Computed values

Rb4TlCl5 (space group I4/m, tetragonal) / r2SCAN+rVV10 / valence-band separation Ev1 − Ev2 1.08 eV
C3H12BiCl3N6S3 (space group Cc, monoclinic) / r2SCAN+rVV10 / valence-band separation Ev1 − Ev2 0.00 eV
C18H30Ag6N4O18S2 (space group P-1, triclinic) / r2SCAN+rVV10 / valence-band separation Ev1 − Ev2 0.04 eV
LiTl2AgSe2 (space group Ibam, orthorhombic) / r2SCAN+rVV10 / valence-band separation Ev1 − Ev2 0.28 eV
C10H13Cl2N3O4 (space group P-1) / r2SCAN+rVV10 / valence-band separation Ev1 − Ev2 0.00 eV
barium tartrate (C4H4BaO6) (space group P2_1/c, monoclinic) / r2SCAN+rVV10 / valence-band separation Ev1 − Ev2 0.00 eV
samarium sesquitelluride (Sm2Te3) (space group Pnma, orthorhombic) / r2SCAN+rVV10 / valence-band separation Ev1 − Ev2 0.24 eV
BaZrF6 (space group R-3) / r2SCAN / valence-band separation Ev1 − Ev2 0.01 eV
Ag3SiP7 (space group P2_1/m, monoclinic) / r2SCAN / valence-band separation Ev1 − Ev2 0.18 eV
Mg3BiSb (space group P3m1) / r2SCAN+rVV10 / valence-band separation Ev1 − Ev2 0.22 eV
LiLu(CO3)2 (space group R-3, rhombohedral) / r2SCAN / valence-band separation Ev1 − Ev2 0.19 eV
CsLiThS3 (space group Cmcm, orthorhombic) / r2SCAN+rVV10 / valence-band separation Ev1 − Ev2 0.00 eV
ZnBeS2 (space group I-42d) / r2SCAN / valence-band separation Ev1 − Ev2 0.00 eV
RbRaNbS4 (space group P2_1/m, monoclinic) / r2SCAN+rVV10 / valence-band separation Ev1 − Ev2 0.01 eV
Li5H4F (space group R-3m, rhombohedral) / r2SCAN / valence-band separation Ev1 − Ev2 0.67 eV
CsRb2Pb2F7 (space group C2/m) / r2SCAN / valence-band separation Ev1 − Ev2 0.44 eV
Ca3(SO4)3·2H2O (space group C2, monoclinic) / r2SCAN / valence-band separation Ev1 − Ev2 0.01 eV
HgCd2S3 (space group Cmc2_1, orthorhombic) / r2SCAN+rVV10 / valence-band separation Ev1 − Ev2 0.00 eV
Cs3Tl(SeO4)2 (space group P-3m1, trigonal) / r2SCAN / valence-band separation Ev1 − Ev2 0.19 eV
CaTi5O11 (space group Pnma) / r2SCAN / valence-band separation Ev1 − Ev2 0.00 eV
AgIrS2 (space group P2/c, monoclinic) / r2SCAN / valence-band separation Ev1 − Ev2 0.55 eV
Fr2PbF8 (space group C2/m, monoclinic) / r2SCAN / valence-band separation Ev1 − Ev2 0.00 eV
KSr2InBr6 (space group R3, rhombohedral) / r2SCAN+rVV10 / valence-band separation Ev1 − Ev2 1.27 eV
anhydrous guanine (C5H5N5O) / r2SCAN+rVV10 / valence-band separation Ev1 − Ev2 0.00 eV
CsBi3Se5 (space group Pnma) / r2SCAN+rVV10 / valence-band separation Ev1 − Ev2 0.00 eV
Sc2SnSe4 (space group Cmcm) / r2SCAN / valence-band separation Ev1 − Ev2 0.09 eV
Rb2CuCl5 (space group I4mm, tetragonal) / r2SCAN+rVV10 / valence-band separation Ev1 − Ev2 0.30 eV
PaO2F (space group P3m1, trigonal) / r2SCAN / valence-band separation Ev1 − Ev2 0.97 eV
BaHgGa2Cl8 (space group R-3) / r2SCAN+rVV10 / valence-band separation Ev1 − Ev2 1.97 eV
PbLa2I2 (space group P-3m1) / r2SCAN+rVV10 / valence-band separation Ev1 − Ev2 0.00 eV
ErTmF6 (space group Fm-3m, cubic) / r2SCAN / valence-band separation Ev1 − Ev2 0.00 eV
FrTl(SeO4)2 (space group R-3, rhombohedral) / r2SCAN / valence-band separation Ev1 − Ev2 0.00 eV